Computed values

| crystal | space group | system | method | remark | result |
|---|---|---|---|---|---|
| ordered Zr₀.₅Ti₀.₅FeIrGa | I222 | - | MS2 | doubtful: it includes the strain energy of another functional's geometry | formation enthalpy -0.58 eV/atom |
| Cs₂CuIrBr₆ | Fm3̄m | - | MACE-MPA-0 (machine-learned potential) | - | wavenumber of the lowest-lying optical phonon at the Brillouin zone centre (negative if imaginary) -33.82 cm-1 |
| Nb2Co8NiAl | P3m1 | - | PBEsol+DMFT | - | calculated band-gap energy 0.00 eV |
| KGaBr₆ | P1 | -3% uniaxial strain along [001] | r2SCANh | - | calculated band-gap energy 3.16 eV |
| ordered Al₂SiSe₀.₅S₀.₅ | Aem2 | - | DFT (r2SCAN) | - | average electron effective mass 0.30 mₑ |
| ScNb₂O₆ | P2₁ | +2% uniaxial strain along [100] | DFT (PBEsol) | - | cell volume per atom 11.8 A^3/atom |
| Ca3Ag2Ga | P4/mmm | +2% biaxial strain in the (100) plane | hybrid DFT (HSE06) | - | cell volume per atom 26.5 A^3/atom |
| MnCoZn2 | I4/mmm | at 6 GPa | DFT (r2SCAN) | - | magnetic moment per atom 1.23 μB/atom |
| Li₂PdSe₂ | Cmc2₁ | - | PBEsol+DMFT | - | largest long-lived d-shell local moment in the paramagnetic state 0.000 Bohr magnetons; instantaneous d-shell moment (maximum over sites) 0.773 Bohr magnetons |
| Pt₄NiCu₅ | P4/mmm | - | OFR2 | - | magnetic moment per atom 0.05 μB/atom |
| ZnPb₃Se₂Te₂ | Cmmm | - | hybrid DFT (HSE06) | - | calculated band-gap energy 0.00 eV |
| Ca₃PClBr₂ | P4/mmm | - | HLE16 | - | mean clamped-ion dielectric constant 3.989; directionally averaged long-wavelength refractive index 1.997; birefringence (ne − no) 0.029 |